First-principles data

| Compound | Symmetry | System | Method | Remark | Result |
|---|---|---|---|---|---|
| amorphous indium zinc oxide with an atomic In:Zn ratio of 1:3 | - | O atom (neighbours Zn at 1.90 Å (which has 4 O), Zn at 2.04 Å (5 O), In at 2.09 Å (5 O), Zn at 2.22 Å (5 O)), pristine, quenched model 2, 1 eV broadening, energies calibrated against the measured ZnO peak | r2SCAN with half a core hole | such values missed their lab check; a learned potential made the glass | O K-edge XANES onset energy at σ = 0.25 Mb 531.48 eV; E_centroid (O K-edge XAS, 528–548 eV) 538.69 eV; O K-edge XAS peak position (1st of 2 peaks) 533.5 eV; position of the 2nd of 2 oxygen K-edge absorption peaks 539.9 eV |
| TiSi2 | Cmcm | O migration by the interstitial mechanism | DFT (r2SCAN) | not checked against measurements; reaching this path from the most stable site may cost more | diffusion barrier along [001] without ZPE correction 0.69 eV; migration energy Em along [001] including zero-point energy 0.66 eV |
| cubic copper | Fm-3m | substitutional-interstitial Mn-H pair (Mn on the Cu site), supercell of 108 sites, pair distance 3.13 Å, 3 shared host neighbours, H with 6 neighbouring Cu | DFT (r2SCAN) | - | V_rel(pair) − ΣV_rel(isolated defects) 0.1 Å3; largest displacement among the host lattice atoms 0.06 angstrom; Mn Bader charge 0.72 e; minimum Mn-Cu distance 2.55 angstrom; distance of the manganese atom from its nominal lattice position 0.03 angstrom; H Bader charge -0.28 e |
| isolated neutral Cr–Ge diatomic system | - | b = 0 trajectory on the lowest electronic state found, as a function of relative translational energy | scalar-relativistic LDA | not checked against measurements | distance of closest approach at 1000 eV 0.534 angstrom; distance of closest approach at 3000 eV 0.3772 angstrom |